Relaxed structures from a DFT study of interstitial W in InAlP2 (P-4m2)

They can include metastable forms and reference structures, such as a clean host or a free molecule. Learned potentials proposed many of the starting structures, and made any amorphous part.

A periodic cell (Al12In12P24W, charge +2, net moment 2 μB), relaxed in DD-RSH-CAM:
49
Lattice="-4.0164 -8.0328 -5.6938 4.0164 -8.0328 5.6938 -8.0328 4.0164 5.6938" pbc="T T T"
Al -6.008 -6.116 -2.878
Al -1.994 -10.211 -2.746
Al -2.001 -5.845 -2.714
P -5.852 -4.034 -1.69
P -2.05 -8.033 -1.618
P -2.033 -12.151 -1.462
P -6.068 -8.039 -1.513
P -1.986 -3.89 -1.469
In -7.736 -4.051 -0.13
In -4.066 -8.048 0.01
In -3.993 -4.005 0.061
P -0.036 -10.044 1.5
P -4.035 -6.038 1.55
P -0.05 -6.028 1.522
W -10.06 -4.026 1.463
P 0.085 -14.177 1.565
P -4.059 -10.049 1.578
P -8.09 -5.987 1.571
P -8.128 -2.075 1.563
P -4.047 -1.995 1.578
P 0.053 -1.914 1.59
Al -2.024 -9.998 2.809
Al -6.038 -5.994 2.847
Al 1.964 -6.011 2.792
Al -6.063 -2.053 2.849
Al -6.042 -10.035 2.925
Al -2.04 -6.021 2.855
Al -2.024 -1.971 2.859
P 1.758 -8.026 4.041
P -6.049 -8.003 4.135
P -2.083 -8.031 4.149
P -2.016 -4 4.116
P -6.04 -0.035 4.136
P -6.007 -4.022 4.152
P -6.029 -12.039 4.342
In 3.698 -8.059 5.51
In -8.025 -4.014 5.643
In -8.002 -8.09 5.72
In -4.08 -8.031 5.72
In -3.997 -4.015 5.705
In -0.065 -4.023 5.73
In -7.975 0.042 5.743
In -4.068 -0.017 5.724
In -0.142 -8.013 5.756
P -4 -6.018 7.279
P -0.032 -6.009 7.302
P -4.014 -2.021 7.284
Al -6.059 -6.018 8.473
Al -2.018 -6.019 8.638

A periodic cell (Al12In12P24W, charge +1, net moment 1 μB), relaxed in DD-RSH-CAM:
49
Lattice="-4.0164 -8.0328 -5.6938 4.0164 -8.0328 5.6938 -8.0328 4.0164 5.6938" pbc="T T T"
Al -6.015 -6.108 -2.878
Al -1.983 -10.144 -2.74
Al -2.042 -5.942 -2.736
P -5.863 -4.031 -1.68
P -2.045 -8.052 -1.556
P -2.035 -12.122 -1.491
P -6.065 -8.042 -1.517
P -1.978 -3.949 -1.505
In -7.754 -4.044 -0.126
In 0.011 -12.106 0.021
In -4.065 -8.032 0.019
In -3.976 -4.012 0.043
P -0.032 -10.051 1.513
P -0.046 -6.022 1.529
W -10.061 -4.023 1.473
P 0.037 -14.146 1.566
P -4.064 -10.043 1.581
P -8.083 -5.977 1.562
P -4.043 -6.028 1.567
P -8.114 -2.087 1.567
P -4.036 -2.002 1.57
P 0.065 -1.915 1.567
Al -2.026 -10 2.815
Al 1.966 -6.008 2.795
Al -6.062 -2.053 2.839
Al -1.998 -1.964 2.835
Al -6.048 -10.053 2.935
Al -6.057 -5.994 2.852
Al -2.038 -6.015 2.859
P 1.786 -8.034 4.036
P -6.049 -8.01 4.14
P -2.017 -3.989 4.116
P -6.036 -0.033 4.132
P -2.083 -8.028 4.152
P -6.013 -4.018 4.158
P -6.028 -12.046 4.334
In 3.717 -8.022 5.533
In -4.081 -8.056 5.734
In -0.122 -8.018 5.745
In -8.03 -4.017 5.662
In -4.001 -4.016 5.706
In -0.054 -4.015 5.722
In -7.982 0.047 5.734
In -4.062 0.001 5.726
P -4.002 -6.024 7.275
P -0.037 -6.009 7.291
P -4.015 -2.017 7.277
Al -6.054 -6.042 8.484
Al -2.019 -6.011 8.636

A periodic cell (Al12In12P24W), relaxed in DD-RSH-CAM:
49
Lattice="-4.0164 -8.0328 -5.6938 4.0164 -8.0328 5.6938 -8.0328 4.0164 5.6938" pbc="T T T"
Al -5.99 -6.102 -2.884
Al -1.995 -10.132 -2.749
Al -1.997 -5.945 -2.744
P -5.879 -4.029 -1.663
P -2.026 -8.05 -1.581
P -1.989 -12.12 -1.497
P -6.062 -8.038 -1.521
P -1.97 -3.954 -1.5
In -7.826 -4.022 -0.16
In -8.072 -7.984 0.033
In -4.03 -8.024 -0.023
In -3.977 -4.008 0.04
P 0.001 -10.051 1.501
P -4.027 -10.034 1.543
P -0.013 -6.023 1.526
W -10.04 -4.016 1.469
P 0.07 -14.144 1.598
P -8.08 -5.958 1.582
P -4.025 -6.034 1.558
P -8.091 -2.072 1.582
P -4.023 -1.999 1.577
P 0.071 -1.934 1.607
Al -1.996 -10.012 2.798
Al -6.05 -5.996 2.839
Al -2.012 -6.021 2.844
Al -6.057 -2.033 2.84
Al -1.981 -1.973 2.841
Al -6.02 -10.042 2.873
P 1.864 -8.042 4.049
P -6.028 -8.023 4.122
P -2.042 -8.036 4.133
P -6.002 -4.015 4.144
P -2.003 -4.005 4.118
P -6.03 -0.01 4.134
P -6 -12.048 4.185
In 3.834 -8.039 5.518
In -8.031 -4.011 5.642
In -7.988 -8.117 5.727
In -4.05 -8.091 5.707
In -0.068 -8.032 5.722
In -3.996 -4.015 5.694
In -0.017 -4.023 5.7
In -7.98 0.071 5.744
P -3.999 -6.044 7.232
P -4.004 -1.999 7.244
P -0.01 -6.021 7.264
Al -6.029 -6.05 8.483
Al -6.035 -1.994 8.493
Al -2.012 -6.023 8.578

A periodic cell (Al12In12P24W, charge -1, net moment 1 μB), relaxed in DD-RSH-CAM:
49
Lattice="-4.0164 -8.0328 -5.6938 4.0164 -8.0328 5.6938 -8.0328 4.0164 5.6938" pbc="T T T"
Al -5.975 -6.113 -2.88
Al -1.993 -10.135 -2.738
Al -2.003 -5.943 -2.735
P -5.867 -4.035 -1.669
P -2.022 -8.052 -1.598
P -1.991 -12.129 -1.504
P -6.06 -8.038 -1.504
P -1.966 -3.944 -1.511
In -7.818 -4.017 -0.167
In -8.081 -7.978 0.044
In -4.012 -8.027 -0.02
In -3.967 -4.007 0.037
P -0.004 -10.055 1.494
P -4.021 -10.04 1.548
P -0.023 -6.014 1.518
W -10.041 -4.016 1.469
P 0.075 -14.165 1.585
P -4.022 -6.033 1.558
P -8.082 -5.946 1.582
P -8.097 -2.078 1.583
P -4.018 -1.998 1.578
P 0.078 -1.927 1.604
Al -1.991 -10.013 2.802
Al -6.054 -5.991 2.838
Al -2.012 -6.026 2.848
Al -6.061 -2.039 2.836
Al -1.972 -1.96 2.842
Al -6.02 -10.048 2.875
P 1.848 -8.039 4.037
P -6.033 -8.022 4.116
P -2.047 -8.038 4.141
P -6.004 -4.014 4.148
P -2 -4 4.111
P -6.027 -0.01 4.125
P -6.002 -12.045 4.198
In 3.824 -8.058 5.505
In -8.044 -4.008 5.644
In -7.989 -8.132 5.729
In -4.063 -8.094 5.714
In -0.068 -8.026 5.727
In -3.992 -4.015 5.692
In -0.014 -4.026 5.699
In -7.976 0.085 5.739
P -3.999 -6.039 7.236
P -4.008 -2.003 7.248
P -0.002 -6.017 7.275
Al -6.036 -6.045 8.483
Al -6.048 -1.995 8.493
Al -2.012 -6.013 8.585

A periodic cell (Al12In12P24W, charge -2), relaxed in DD-RSH-CAM:
49
Lattice="-4.0164 -8.0328 -5.6938 4.0164 -8.0328 5.6938 -8.0328 4.0164 5.6938" pbc="T T T"
P -3.885 -6.192 -3.898
Al -5.952 -6.096 -2.779
Al -1.969 -10.191 -2.583
Al -1.977 -5.858 -2.578
P -6.108 -4.04 -1.51
P -6.107 -8.022 -1.408
P -1.96 -8.023 -1.449
P -1.965 -12.179 -1.325
P -2.033 -3.901 -1.279
In -8.455 -4.045 -0.5
In -4.008 -7.942 0.001
In -4.057 -12.089 0.127
In 0.034 -8.032 0.103
In -8.169 -7.817 0.084
In -4.15 -3.993 0.147
In 0.083 -12.256 0.196
In 0.019 -3.833 0.248
P -3.934 -9.959 1.522
P 0.023 -10.1 1.601
P -4.064 -6.026 1.676
P -0.009 -6.001 1.651
P -8.135 -5.862 1.71
W -10.041 -4.012 1.652
P -8.161 -2.169 1.719
P -4.048 -2.003 1.713
P 0.117 -1.844 1.824
Al -6.057 -9.901 2.587
Al -1.981 -10.055 2.894
Al 2.021 -10.104 2.891
Al -2.023 -6.053 2.944
Al -6.12 -6.017 2.937
Al 2.012 -6.027 2.916
Al -6.132 -2.028 2.938
Al -1.965 -1.971 2.953
P -6.057 -12.101 3.18
P -6.066 -8.115 4.145
P 2.117 -8.081 4.131
P -1.978 -8.085 4.233
P -6.011 -4.024 4.238
P -2.012 -4.031 4.21
P -6.131 0.038 4.196
In -7.627 -12.071 5.224
In -4.075 -8.306 5.715
In 0.125 -8.144 5.711
In -3.999 -4.048 5.784
P -4.121 -6.205 7.135
P 0.088 -6.155 7.243
P -4.13 -1.911 7.161
Al -2.052 -6.258 8.283

A periodic cell (Al12In12P24W, charge +6), relaxed in DD-RSH-CAM with forces of up to 0.15 eV/Å left:
49
Lattice="-4.0164 -8.0328 -5.6938 4.0164 -8.0328 5.6938 -8.0328 4.0164 5.6938" pbc="T T T"
W -4.016 -8.052 -2.866
Al -6.184 -5.885 -2.872
P -2.069 -12.119 -1.567
P -5.95 -8.059 -1.605
P -2.079 -8.04 -1.604
P -2.049 -3.981 -1.572
P -6.009 -4.003 -1.536
In -8.015 -3.998 -0.002
In -4.024 -4.034 -0.005
In -4.029 -8.053 0.319
P -7.969 -5.986 1.539
P -7.98 -2.008 1.519
P -4.051 -2.018 1.505
P -0.009 -14.148 1.559
P -4.024 -10.155 1.582
P -0.031 -10.13 1.59
P -4.029 -5.956 1.595
P -0.029 -5.966 1.58
P 0.005 -1.956 1.556
Al -6.032 -10.053 2.837
Al -9.901 -6.183 2.821
Al -2.158 -2.188 2.815
Al -6.01 -2.039 2.84
Al -9.896 -1.87 2.794
Al -2.034 -10.048 2.872
Al -6.014 -6.058 2.894
Al -2.033 -6.06 2.871
P -5.923 -12.061 4.086
P -5.955 -8.08 4.126
P -2.009 -8.055 4.117
P 1.898 -8.053 4.061
P -6.07 -4.033 4.115
P -5.917 0.015 4.06
P -2.022 -4.07 4.15
In -7.982 -0.248 5.447
In -8.009 -7.828 5.473
In -0.039 -8.059 5.665
In -3.974 -8.019 5.685
In -4.048 -4.063 5.667
In -0.035 -4.044 5.678
In -7.806 -4.037 5.893
In -4.209 -0.035 5.874
P -0.033 -6.061 7.185
P -4.003 -6.037 7.217
P -3.992 -2.09 7.232
Al -5.985 -6.034 8.472
Al -2.012 -6.01 8.482
Al -6.002 -2.036 8.487
In -4.026 -4.028 11.022

A periodic cell (Al12In12P24W, charge -1, net moment 3 μB), relaxed in DD-RSH-CAM with forces of up to 0.10 eV/Å left:
49
Lattice="-4.0164 -8.0328 -5.6938 4.0164 -8.0328 5.6938 -8.0328 4.0164 5.6938" pbc="T T T"
W -4.004 -8.103 -3.269
Al -6.037 -6.004 -2.804
Al -2.007 -6.034 -2.828
P -2.018 -12.046 -1.574
P -2.035 -4.009 -1.575
P -5.961 -8.012 -1.491
P -2.061 -8.011 -1.469
P -6.065 -4.011 -1.479
In -4 -12.05 -0.004
In -8.008 -8.008 0.048
In -8.099 -4.003 0.041
In -4.008 -3.997 0.006
In -0.026 -8.029 0.08
In -4.011 -8.007 0.168
P -0.035 -10.127 1.506
P -0.029 -5.939 1.505
P -3.99 -10.085 1.595
P -8.014 -5.997 1.597
P -3.994 -5.945 1.623
P -8.039 -1.998 1.578
P -4.007 -2.004 1.568
P -0.009 -13.838 1.683
P -0.002 -2.352 1.739
Al -6.019 -10.05 2.825
Al 1.963 -10.081 2.785
Al 1.964 -5.984 2.79
Al -6.013 -2.02 2.839
Al -1.984 -10.07 2.888
Al -10.019 -5.987 2.876
Al -6.009 -5.988 2.876
Al -1.976 -5.984 2.886
Al -2.026 -2.002 2.886
P 1.944 -8.036 3.984
P -5.999 -12.067 4.059
P -5.973 -8.036 4.106
P -1.962 -8.03 4.146
P -5.942 -0.002 4.101
P -6.066 -3.998 4.183
P -2.03 -4 4.199
In -8.01 0.04 5.546
In -8.023 -8.089 5.581
In -3.982 -8.05 5.686
In 0.072 -8.046 5.699
In -4.04 -4.034 5.717
P -4.029 -6.052 7.247
P 0.027 -6.034 7.232
P -4.026 -2.014 7.25
Al -1.984 -6.041 8.487
In -4.066 -4.081 11.174

A periodic cell (Al12In12P24W, charge +1, net moment 3 μB), relaxed in DD-RSH-CAM with forces of up to 0.13 eV/Å left:
49
Lattice="-4.0164 -8.0328 -5.6938 4.0164 -8.0328 5.6938 -8.0328 4.0164 5.6938" pbc="T T T"
W -4 -8.036 -3.218
Al -6.08 -5.93 -2.803
P -2.013 -12.101 -1.534
P -5.943 -8.034 -1.547
P -2.062 -8.034 -1.546
P -6.074 -3.985 -1.465
P -2.02 -3.969 -1.527
In -8.035 -8.031 0.021
In -8.103 -3.991 0.044
In -4.022 -4.011 0.013
In 0.015 -8.033 0.057
In -4.003 -8.026 0.158
P -0.03 -10.095 1.53
P -0.027 -5.969 1.526
P -3.999 -10.085 1.583
P -8.017 -6.017 1.558
P -4.006 -5.975 1.601
P -8.033 -1.983 1.567
P -4.014 -2.011 1.559
P -0.006 -13.8 1.712
P 0.002 -2.272 1.713
Al -6.025 -10.041 2.819
Al -6.018 -2.019 2.843
Al -1.999 -10.057 2.883
Al -9.984 -6.113 2.871
Al -6.02 -6.013 2.862
Al -1.996 -6.021 2.879
Al -2.058 -2.104 2.882
Al -9.993 -1.922 2.876
P 1.957 -8.034 4.032
P -5.998 -12.052 4.072
P -5.971 -8.041 4.105
P -1.972 -8.039 4.148
P -6.059 -4.012 4.147
P -5.961 0.005 4.096
P -2.041 -4.052 4.209
In -7.996 -8.024 5.589
In -7.992 -0.009 5.582
In -3.984 -8.031 5.682
In 0.045 -8.043 5.697
In -4.06 -4.042 5.715
In 0 -4.026 5.701
P -4.026 -6.045 7.247
P 0.012 -6.036 7.237
P -4.016 -2.017 7.231
Al -6.045 -6.043 8.491
Al -2.001 -6.027 8.497
Al -6.042 -1.997 8.485
In -4.043 -4.018 11.187

A periodic cell (Al12In12P24W, charge +3, net moment 1 μB), relaxed in DD-RSH-CAM with forces of up to 0.10 eV/Å left:
49
Lattice="-4.0164 -8.0328 -5.6938 4.0164 -8.0328 5.6938 -8.0328 4.0164 5.6938" pbc="T T T"
P -3.823 -6.059 -3.987
Al -6.058 -6.006 -2.92
W -4.187 -8.198 -2.821
Al -1.963 -10.041 -2.75
P -2.046 -7.793 -1.704
P -6.127 -8.127 -1.559
P -6.023 -4.074 -1.572
P -2.038 -12.051 -1.522
P -2.003 -3.852 -1.524
In -4.032 -4.083 -0.031
In -8.013 -3.98 0.005
In -3.944 -8.11 0.145
In 0.012 -8.059 0.057
In -8.163 -7.995 0.179
P -0.02 -5.988 1.539
P -4.04 -2.058 1.487
P -7.882 -1.939 1.479
P -4.021 -10.128 1.584
P -0.005 -10.093 1.564
P -4.048 -6.046 1.55
P -8.04 -5.94 1.606
P -0.003 -2.078 1.576
Al -2.033 -6.077 2.823
Al -2.165 -2.208 2.841
Al -5.972 -2.022 2.844
Al -9.771 -1.722 2.814
Al -2.007 -10.092 2.862
Al -6.026 -10.037 2.872
Al -6.032 -6.041 2.88
P -5.992 -12.047 4.149
P -1.986 -8.067 4.091
P 1.957 -7.964 4.118
P -6.084 -4.021 4.136
P -5.932 0.015 4.106
P -6.004 -8.048 4.161
P -2.055 -4.117 4.156
In -8.029 -8.025 5.649
In -7.986 -0.098 5.554
In -0.025 -8.053 5.682
In -3.96 -7.966 5.651
In -4.072 -4.021 5.698
In -0.042 -4.047 5.682
P -0.009 -6.051 7.215
P -3.993 -6.005 7.242
P -4.005 -2.033 7.261
Al -1.993 -5.998 8.53
Al -5.985 -5.934 8.514
Al -6.026 -1.966 8.517
In -4.043 -3.904 11.252
